{"compound": "CoAl3O6", "space_group": "R3", "method": "HSE06", "bulk modulus in HSE06 [GPa]": 263, "shear modulus in HSE06 [GPa]": 166, "Young's modulus in HSE06 [GPa]": 412}
{"compound": "SmAlO₃ perovskite", "method": "HSE06", "bulk modulus in HSE06 [GPa]": 198, "shear modulus in HSE06 [GPa]": 124, "Young's modulus in HSE06 [GPa]": 307, "lab value": "bulk modulus = 198 GPa (perovskite, isotropic aggregate), shear modulus = 123 GPa (perovskite, isotropic aggregate value)"}
{"compound": "MgMoO3", "space_group": "P-1", "method": "HSE06", "bulk modulus in HSE06 [GPa]": 183, "shear modulus in HSE06 [GPa]": 92, "Young's modulus in HSE06 [GPa]": 237}